Compound; Space group; Method; Spin polarisation of a current along its best direction [%]; Largest altermagnetic splitting [eV]; Mean altermagnetic splitting [eV]
Li2VO2F; P-3m1; r2SCAN+U; 0.0; 0.00; 0.000